First-principles data

formula & symmetry & method & result \\
\hline
hexagonal Al$_3$Eu & P6$_3$/mmc & r²SCAN & density 4.71 g/cm³; energy above competing phases 9 meV/atom; cohesive energy 3.59 eV/atom; states at Fermi level 0.48 per eV per atom \\
orthorhombic ordered TiGe$_{0.5}$Si$_{1.5}$ & Pmma & PBEsol & density 4.87 g/cm³; energy above competing phases 3 meV/atom; states at Fermi level 0.25 per eV per atom \\